DFT results

| Compound | Case | Functional | Remark | E − EV of amorphous In3GaZn2O8 for the vertical 0 → +1 transition [eV] | E_rel (q: 0 → +1, after the vertical transition) [eV] | Mass-weighted structural difference between the equilibrium geometries in charge states +1 and 0 [amu^½ Å] |
|---|---|---|---|---|---|---|
| near-interfacial V_O in an amorphous HfO2/In3GaZn2O8 bilayer, both layers amorphous | layer: amorphous In3GaZn2O8, distance from interface 1: 2.9 Å, bonded atoms: 2 Ga + 2 In | DFT-HSE06 | one site in one model; one charge is only metastable; the glass itself may hold the carrier; a charge may be bound only by the small cell; this method missed its lab check; includes rebonding | 1.22 | 1.11 | 5.7 |